Crystal; System; Theory; Remark; Harmonic O-H stretching frequency [cm-1]; O–H distance [angstrom]; q_Bader(H) [e]
a-Ga-Sn-Zn-O (Ga:Sn:Zn = 1:2:4) containing an H_i defect; charge -1, hydroxyl configuration, O coordinated to Ga at 1.98 Å and Zn at 1.99 Å, second-nearest O to H at 2.28 Å; r2SCAN meta-GGA; "a learned potential made the glass; this method's wavenumbers just missed their lab check"; 3712; 0.966; 0.55
hydrogen interstitial defect in a-In-Si-O, In/Si = 5/1; -1 charge state, OH with O bonded to In×3 (2.29/2.36/2.40 Å), d(H···O) = 2.58 Å to the next O; r2SCAN meta-GGA; "a learned potential made the glass; this method's wavenumbers just missed their lab check"; 3700; 0.970; 0.57